Simulation summary

the InSe (0001) (P63/mmc)/cubic TlBr (110) interface was studied in r2SCAN+rVV10 with HSE06 band edges, where its valence band offset E_v(InSe) − E_v(TlBr) equals 0.168 eV and its conduction band offset E_c(InSe) − E_c(TlBr) equals -0.561 eV.
Within r2SCAN+rVV10 with HSE06 band edges, the orthorhombic LaGaO3 (100)/cubic SrTiO3 (110) interface is found to have a valence band offset E_v(LaGaO3) − E_v(SrTiO3) of -0.287 eV and a conduction band offset E_c(LaGaO3) − E_c(SrTiO3) of 1.88 eV.
the rhombohedral RbLaSe2 (0001)/rhombohedral RbNdSe2 (0001) interface, fit 3 was studied in r2SCAN+rVV10 with HSE06 band edges (remark: 4f levels left out), where its valence band offset E_v(RbLaSe2) − E_v(RbNdSe2) equals -0.185 eV and its conduction band offset E_c(RbLaSe2) − E_c(RbNdSe2) equals 0.177 eV.
Within r2SCAN+rVV10 with HSE06 band edges, the rhombohedral Bi2Se3 (0001)/monoclinic AlNbO4 (001) interface is found to have a valence band offset E_v(Bi2Se3) − E_v(AlNbO4) of 2.46 eV and a conduction band offset E_c(Bi2Se3) − E_c(AlNbO4) of -2.43 eV.